Simulation summary

We ran r2SCAN+rVV10 on NbH10C4OS2Cl3 [P1] and found that its bulk modulus is 12 GPa.

We ran r2SCAN on SrLuCuSe3 [Cmcm] and found that its bulk modulus is 54 GPa.

We ran r2SCAN on ordered In0.5Ga0.5O [R-3m] and found that its bulk modulus is 156 GPa.

When SmCuTeS [Pbca] is calculated with r2SCAN, the bulk modulus is 71 GPa.

When VRh5 [Cmmm] is calculated with r2SCAN, the bulk modulus is 276 GPa.

We ran r2SCAN on In2SnO5 [Cmcm] and found that its bulk modulus is 161 GPa.

When Sr2ErReO6 [Fm-3m] is calculated with r2SCAN, the bulk modulus is 163 GPa.

We ran r2SCAN on TiTaFe4 [P-3m1] and found that its bulk modulus is 165 GPa.

We ran r2SCAN on BaPd2As2 [I4/mmm] and found that its bulk modulus is 82 GPa.

When NdNi4Cd [F-43m] is calculated with r2SCAN, the bulk modulus is 136 GPa.

When La8NiCu2 [C2/m] is calculated with r2SCAN, the bulk modulus is 39 GPa.

When MgCu4Ge2 [R-3m] is calculated with r2SCAN, the bulk modulus is 91 GPa.

We ran r2SCAN on Th3Si2 [P4/mbm] and found that its bulk modulus is 92 GPa.

When Sr6YCr(BO3)6 [R-3] is calculated with r2SCAN+U, the bulk modulus is 91 GPa.

When TaCoNiIr [Pmmm] is calculated with r2SCAN, the bulk modulus is 268 GPa.

When La4Sn2Sb [I-42d] is calculated with r2SCAN, the bulk modulus is 51 GPa.